Computed values

| Crystal | Case | Functional | Remark | Classical capture barrier from the configuration-coordinate curves (electron capture at charge -1) [eV] | Marcus capture barrier (electron capture at charge -1) [eV] |
|---|---|---|---|---|---|
| monoclinic hafnium dioxide | pair made of an interstitial F atom and an interstitial H atom, N↑ − N↓ equivalent to 1 μB at q = -1 and 0 μB at q = -2, higher-lying local minimum at q = -1 | DD-r²SCAN | one charge is never the lowest (negative U); the pair isn't bound at some charges; such barriers missed their lab check, and real ones can be far lower | 0.16 | 0.23 |